amorphous InGaZnO4, O atom (bonded to 1 In, 1 Ga and 2 Zn at 2.03 to 2.12 Å), defect-free, quenched sample 2 / r2SCAN meta-GGA (remark: such values missed their lab check; a learned potential made the glass) / C_Q(¹⁷O): -2.08 MHz / asymmetry parameter η of the electric field gradient tensor: 0.59
amorphous SiO2 with 4.1 OH per nm², reaction O-[C4H12NSi]* + Hf(OtBu)4 → O-Hf(OtBu)3* + [C4H12NSi]OtBu (Hf(OtBu)4 = tetrakis(tert-butoxo)hafnium) at a full inhibitor layer of bis(dimethylamino)dimethylsilane (bound by SiMe2(NMe2)2 + H* → SiC4H12N* + C2H7N; 2.1 per nm²), 1.45 nm² cell, gas at 10 Pa / transition-state theory on rev-vdW-DF2//r2SCAN+rVV10 (remark: not checked against measurements; crowded by its periodic images; one patch of a glass that a learned potential made; the slab has a lower form; with estimated vibrations) / log₁₀ of the net reaction rate per surface site (s⁻¹) at 150 °C, side reactions ignored: -35.4 / log₁₀ of the net reaction rate per surface site (s⁻¹) at 250 °C, side reactions ignored: -29.8 / log₁₀ of the net reaction rate per surface site (s⁻¹) at 350 °C, side reactions ignored: -26.0
monoclinic polymorph of HfO₂ (space group P21/c), 0% biaxial strain relative to the polar phase's (011) plane, lowest-energy orientation for this phase / DFT-LDA (remark: not checked against measurements) / mean static relative permittivity at constant strain: 21.8 / static permittivity normal to the film (at fixed strain, with its long axis at about 45° to the film's normal, its twofold axis in the film's plane and the normal within its acute angle): 18.2 / average ion-clamped dielectric constant ε∞: 4.98 / smallest principal value of εr^S (static): 15.7 / intermediate principal component of the static permittivity tensor (clamped): 22.9 / maximum principal value of the clamped static dielectric tensor (constant strain): 26.9
CO* on O-precovered Ru(0001), 9.8 O nm⁻², 1.02 nm² surface supercell / optB88-vdW//rev-vdW-DF2 (remark: the same calculation in rev-vdW-DF2 missed its lab check on clean surfaces) / adsorption energy E_ads (negative = bound): -1.70 eV / change in adsorption energy relative to the clean surface (positive = weaker binding): 0.28 eV